First-principles data

clean TiN(100) surface, reaction [C4H9S]* + CCTBA → [C4H9S]Co2(CO)5(C6H10)* + CO (CCTBA = dicobalt hexacarbonyl tert-butylacetylene) at a full inhibitor layer of butanethiol (bound by BuSH → C4H9S* + ½ H2; 5.6 per nm²), less one molecule per cell,, A = 1.78 nm², P = 10 Pa / transition-state theory on rev-vdW-DF2//r2SCAN+rVV10 (remark: not checked against measurements; a structure isn't fully relaxed; from a constrained structure, not a true saddle; its electronic state is in doubt; the final products' energy is unknown; the reference layer relaxed to a lower form; with estimated vibrations) / log10 of the net rate per site in s⁻¹, ignoring competing reactions (150 °C) -53.6 / log10 of the net rate per site in s⁻¹, ignoring competing reactions (250 °C) -43.8 / log10 of the net rate per site in s⁻¹, ignoring competing reactions (350 °C) -37.1
non-crystalline HfO2 with 6.7 surface OH groups per square nanometer, reaction O-H* + HfCp(OMe)3 → O-Hf(OMe)3* + CpH (HfCp(OMe)3 = (cyclopentadienyl)trimethoxohafnium) at a full inhibitor layer of (dimethylamino)trimethylsilane (bound by SiMe3(NMe2) + H* → SiC3H9* + C2H7N; 2.5 per nm²), A = 1.19 nm², P = 10 Pa / transition-state theory on optB88-vdW//r2SCAN+rVV10 (remark: not checked against measurements; one patch of a glass that a learned potential made; with estimated vibrations) / log10 of the net rate per site in s⁻¹, ignoring competing reactions (150 °C) -19.6 / log10 of the net rate per site in s⁻¹, ignoring competing reactions (250 °C) -17.3 / log10 of the net rate per site in s⁻¹, ignoring competing reactions (350 °C) -15.6
methylated amorphous SiO2 (a model of SiOCH), with 2.8 Si-CH3 and 1.4 OH per nm², carrying the product of O-H* + Ru(acac)2(CO)2 → O-Ru(acac)(CO)2* + Hacac, reaction Ru(acac)(CO)2* + H2 → RuH(CO)2* + Hacac, A = 1.45 nm², P = 10 Pa / transition-state theory on r2SCAN+rVV10 (remark: not checked against measurements; one patch of a glass that a learned potential made; the slab may have a lower form) / log10 of the net rate per site in s⁻¹, ignoring competing reactions (150 °C) -2.1 / log10 of the net rate per site in s⁻¹, ignoring competing reactions (250 °C) -1.2 / log10 of the net rate per site in s⁻¹, ignoring competing reactions (350 °C) -0.6 / log10 of the net rate per site in s⁻¹, ignoring competing reactions (450 °C) -0.2
bare Ru(0001) surface, reaction HfCp(NMe2)3 → Hf(C5H5)(NMe2)2* + NMe2* (HfCp(NMe2)3 = (cyclopentadienyl)tris(dimethylamido)hafnium) at a full inhibitor layer of butyl(dimethylamino)dimethylsilane (bound by SiMe2(nBu)(NMe2) → SiC8H20N* + ½ H2; 1.9 per nm²), A = 1.57 nm², P = 10 Pa / transition-state theory on rev-vdW-DF2//r2SCAN+rVV10 (remark: not checked against measurements; a product has no bond to the surface, and might desorb; other bonds change too; the inhibitors move aside, over an unknown barrier; the product can fall back, so it assumes a further step that takes 1 s; with estimated vibrations) / log10 of the net rate per site in s⁻¹, ignoring competing reactions (150 °C) -31.3 / log10 of the net rate per site in s⁻¹, ignoring competing reactions (250 °C) -26.9 / log10 of the net rate per site in s⁻¹, ignoring competing reactions (350 °C) -25.4
bare W(110) surface, reaction MoCl5 → MoCl5* (between the inhibitors) at a full inhibitor layer of pinacolborane (bound by HBpin → BC6H12O2* + ½ H2; 2.7 per nm²), A = 1.48 nm², P = 10 Pa / transition-state theory on rev-vdW-DF2//r2SCAN+rVV10 (remark: not checked against measurements; each molecule is taken to wait as the bound ion; from a constrained structure, not a true saddle; the adsorbed precursor is ionized, so this holds only at about one per cell; the inhibitors move aside, over an unknown barrier; the top may be a constrained point on the way into the layer; with estimated vibrations) / log10 of the net rate per site in s⁻¹, ignoring competing reactions (250 °C) -0.5 / log10 of the net rate per site in s⁻¹, ignoring competing reactions (400 °C) 1.9 / log10 of the net rate per site in s⁻¹, ignoring competing reactions (550 °C) 1.5
bare Mo(110) surface, reaction Mo(CO)6 → Mo(CO)5* + CO* at a full inhibitor layer of 3-hexyne (bound by hexyne → C6H9* + ½ H2; 3.3 per nm²), less one molecule per cell,, A = 1.54 nm², P = 10 Pa / transition-state theory on r2SCAN+rVV10 (remark: not checked against measurements; from a constrained structure, not a true saddle; other bonds change too; the inhibitors move aside, over an unknown barrier; the top may be a constrained point on the way into the layer; with estimated vibrations) / log10 of the net rate per site in s⁻¹, ignoring competing reactions (150 °C) 4.0 / log10 of the net rate per site in s⁻¹, ignoring competing reactions (250 °C) 2.9 / log10 of the net rate per site in s⁻¹, ignoring competing reactions (350 °C) 2.0
bare Cu(111) surface, reaction TiBr4 → TiBr3* + Br* at a full inhibitor layer of aniline (bound by aniline → C6H6N* + ½ H2; 5.4 per nm²), A = 1.48 nm², P = 10 Pa / transition-state theory on r2SCAN+rVV10 (remark: not checked against measurements; a surface atom is drawn up, over an unknown barrier; from a constrained structure, not a true saddle; includes a rearrangement of the surface; the inhibitors move aside, over an unknown barrier; the product can fall back, so it assumes a further step that takes 1 s; the top may be a constrained point on the way into the layer; the top of the way in, as none of the reaction's own was located; with estimated vibrations) / log10 of the net rate per site in s⁻¹, ignoring competing reactions (250 °C) -23.5 / log10 of the net rate per site in s⁻¹, ignoring competing reactions (400 °C) -18.3 / log10 of the net rate per site in s⁻¹, ignoring competing reactions (550 °C) -15.6